tetragonal CdGa2 in I4/mmm, at the lattice parameters of InGa2 by OFR2 -> N(E) within ~0.2 eV of EF 0.404 states/eV per atom, average Fermi velocity 11.61 10⁵ m/s
Sn3Ge2Si3 in P3m1, at 3 GPa by MGGAC -> N(E) within ~0.2 eV of EF 0.129 states/eV per atom
tetragonal Pd6NiBi in P4/mmm, uniaxially strained by +1% along [001] by HSE06 -> N(E) within ~0.2 eV of EF 0.409 states/eV per atom, spin polarisation near the Fermi level -32.13 %, largest local magnetic moment (spin contribution) 1.541 μ_B
MoIrNi in P21/m, -1.5% biaxial strain in the (001) plane, other dimensions held by r²SCAN -> N(E) within ~0.2 eV of EF 0.702 states/eV per atom, ⟨σ∥⟩ (tension positive) -10.47 GPa
rhombohedral Hf2GaC in R3m, at 8 GPa by AM05 (remark: doubtful: the average over energy may be far from the value at the Fermi level itself, and can even change the other way) -> N(E) within ~0.2 eV of EF 0.281 states/eV per atom
rhombohedral Zr3O in R-3c, uniaxially strained by +0.75% along [11-20] by LDA -> N(E) within ~0.2 eV of EF 0.444 states/eV per atom, E_strain 0.431 meV atom⁻¹, uniaxial stress σ (positive in tension) 1.026 GPa
cubic PdCd in Pm-3m by GW (G0W0@PBEsol) -> N(E) within ~0.2 eV of EF 0.403 states/eV per atom
monoclinic HfWS4 in C2/m, at the lattice parameters of HfTiS4 by r²SCAN+D3(BJ) -> N(E) within ~0.2 eV of EF 0.600 states/eV per atom
CrMoAs2 in Pmc21, at 4 GPa by r²SCAN-L -> N(E) within ~0.2 eV of EF 0.779 states/eV per atom
white tin (tin) by r²SCAN -> N(E) within ~0.2 eV of EF 0.443 states/eV per atom, average Fermi velocity 13.25 10⁵ m/s
Fe5Pt3 in I-4m2 by MS1 -> N(E) within ~0.2 eV of EF 0.618 states/eV per atom, spin polarisation near the Fermi level -62.17 %, largest local magnetic moment (spin contribution) 3.123 μ_B
tetragonal Ti2VAu in P4/mmm by LDA -> N(E) within ~0.2 eV of EF 1.104 states/eV per atom, average Fermi velocity 2.970 10⁵ m/s
orthorhombic TaMoIr2Co4 in Cmmm, uniaxially strained by +0.75% along [001] by PBEsol -> N(E) within ~0.2 eV of EF 0.795 states/eV per atom, spin polarisation near the Fermi level 10.60 %, largest local magnetic moment (spin contribution) 0.220 μ_B, E_strain 0.654 meV atom⁻¹, uniaxial stress σ (positive in tension) 2.382 GPa
monoclinic Fe4PtPd3 in C2/m by PBEsol -> N(E) within ~0.2 eV of EF 0.650 states/eV per atom, spin polarisation near the Fermi level -49.94 %, largest local magnetic moment (spin contribution) 2.891 μ_B
orthorhombic Ru2PtPdNi4 in Pmm2 by optB88-vdW+SOC -> N(E) within ~0.2 eV of EF 1.698 states/eV per atom
orthorhombic Pd4Ag5 in Immm by PBEsol -> N(E) within ~0.2 eV of EF 0.458 states/eV per atom